Calculated properties

## a 6-atom Ti cluster on Al(111), lowest form found, unreacted with the surface
RPBE results
remark: the same calculation in r2SCAN+rVV10 missed its lab check; a larger cell may hold a lower, longer shape; rests on an intact structure that is metastable against reacting with the surface
binding energy per atom relative to isolated adatoms (positive = bound): 1.03 eV
dissociation energy for loss of one atom as an isolated adatom: 1.23 eV
energy per metal atom referenced to the bulk phase of the metal: 0.82 eV
average energy per atom needed to remove all atoms of the cluster from the surface to vacuum as free atoms: 3.99 eV
binding energy relative to separate adsorbed clusters of 3 and 3 atoms (positive if bound): 0.76 eV

## Rh_3 on TiN(111) with the next N plane completely substituted by NH groups, lowest total energy among the structures sampled, no cluster-surface reaction
r2SCAN+rVV10 results
remark: this method missed its lab check; rests on an intact structure that is metastable against reacting with the surface; an idealized termination
binding energy per atom relative to isolated adatoms (positive = bound): 0.47 eV
dissociation energy for loss of one atom as an isolated adatom: 1.15 eV
energy per metal atom referenced to the bulk phase of the metal: 3.04 eV
average energy per atom needed to remove all atoms of the cluster from the surface to vacuum as free atoms: 2.75 eV

## a 3-atom W cluster on α-cristobalite SiO2(101) with 4.9 NH2 per nm², lowest form found, unreacted with the surface
PBEsol results
remark: the same calculation in r2SCAN+rVV10 missed its lab check; may include a change of the surface itself; rests on an intact structure that is metastable against reacting with the surface; the surface is metastable, as it has a lower form
binding energy per atom relative to isolated adatoms (positive = bound): 3.28 eV
dissociation energy for loss of one atom as an isolated adatom: 4.90 eV

## a 2-atom Pt cluster on Ag(111), lowest form found, unreacted with the surface
r2SCAN+rVV10 results
remark: this method missed its lab check
binding energy per atom relative to isolated adatoms (positive = bound): 0.36 eV
dissociation energy for loss of one atom as an isolated adatom: 0.71 eV
energy per metal atom referenced to the bulk phase of the metal: 1.71 eV
average energy per atom needed to remove all atoms of the cluster from the surface to vacuum as free atoms: 4.40 eV

## cluster of 3 Al atoms on Rh(111), lowest total energy among the structures sampled, no cluster-surface reaction
PBEsol results
remark: the same calculation in r2SCAN+rVV10 missed its lab check
binding energy per atom relative to isolated adatoms (positive = bound): 0.16 eV
dissociation energy for loss of one atom as an isolated adatom: 0.40 eV
energy per metal atom referenced to the bulk phase of the metal: -1.10 eV
average energy per atom needed to remove all atoms of the cluster from the surface to vacuum as free atoms: 4.91 eV

## a 2-atom Cu cluster on bare WC(0001), ending in W, lowest form found, unreacted with the surface
RPBE results
remark: the same calculation in r2SCAN+rVV10 missed its lab check
binding energy per atom relative to isolated adatoms (positive = bound): 0.00 eV
dissociation energy for loss of one atom as an isolated adatom: 0.01 eV
energy per metal atom referenced to the bulk phase of the metal: 0.13 eV
average energy per atom needed to remove all atoms of the cluster from the surface to vacuum as free atoms: 2.91 eV

## W_5 on clean GaN(10-10), lowest total energy among the structures sampled, no cluster-surface reaction
rev-vdW-DF2 results
remark: the same calculation in r2SCAN+rVV10 missed its lab check; a larger cell may hold a lower, longer shape; rests on an intact structure that is metastable against reacting with the surface
binding energy per atom relative to isolated adatoms (positive = bound): 1.30 eV
dissociation energy for loss of one atom as an isolated adatom: 2.12 eV
energy per metal atom referenced to the bulk phase of the metal: 2.47 eV
average energy per atom needed to remove all atoms of the cluster from the surface to vacuum as free atoms: 6.26 eV
binding energy relative to separate adsorbed clusters of 3 and 2 atoms (positive if bound): 2.70 eV

## a 3-atom Ag cluster on monolayer MoS2, lowest form found, unreacted with the surface
rev-vdW-DF2 results
remark: the same calculation in r2SCAN+rVV10 missed its lab check
binding energy per atom relative to isolated adatoms (positive = bound): 0.69 eV
dissociation energy for loss of one atom as an isolated adatom: 1.02 eV
energy per metal atom referenced to the bulk phase of the metal: 1.37 eV
average energy per atom needed to remove all atoms of the cluster from the surface to vacuum as free atoms: 1.40 eV

## a 2-atom Pt cluster on 4H-SiC(0001), with one H on each top Si atom, lowest form found, including any reaction with the surface
rev-vdW-DF2 results
remark: the same calculation in r2SCAN+rVV10 missed its lab check; it reacts with the surface, and a lower structure may well be missing
binding energy per atom relative to isolated adatoms (positive = bound): 0.40 eV
energy per metal atom referenced to the bulk phase of the metal: 1.31 eV

## Cu_4 adsorbed on a 2D h-BN monolayer, lowest total energy among the structures sampled, no cluster-surface reaction
PBEsol results
remark: the same calculation in r2SCAN+rVV10 missed its lab check
binding energy per atom relative to isolated adatoms (positive = bound): 1.57 eV
dissociation energy for loss of one atom as an isolated adatom: 2.47 eV
energy per metal atom referenced to the bulk phase of the metal: 2.03 eV
average energy per atom needed to remove all atoms of the cluster from the surface to vacuum as free atoms: 2.04 eV
binding energy relative to separate adsorbed clusters of 2 and 2 atoms (positive if bound): 1.43 eV

## Al_5 on clean Si(100)-p(2×2) with buckled dimers, lowest total energy among the structures sampled, no cluster-surface reaction
rev-vdW-DF2 results
remark: the same calculation in r2SCAN+rVV10 missed its lab check; the flat form isn't level
binding energy per atom relative to isolated adatoms (positive = bound): 0.57 eV
dissociation energy for loss of one atom as an isolated adatom: 1.27 eV
energy per metal atom referenced to the bulk phase of the metal: -0.17 eV
average energy per atom needed to remove all atoms of the cluster from the surface to vacuum as free atoms: 3.51 eV
binding energy relative to separate adsorbed clusters of 3 and 2 atoms (positive if bound): 0.23 eV

## Co_3 on clean RuO2(110), lowest total energy among the structures sampled, no cluster-surface reaction
PBEsol results
remark: the same calculation in r2SCAN+rVV10 missed its lab check; rests on an intact structure that is metastable against reacting with the surface; the slab's magnetism may be an artefact
binding energy per atom relative to isolated adatoms (positive = bound): 0.51 eV
dissociation energy for loss of one atom as an isolated adatom: 1.14 eV
energy per metal atom referenced to the bulk phase of the metal: 1.28 eV
average energy per atom needed to remove all atoms of the cluster from the surface to vacuum as free atoms: 4.54 eV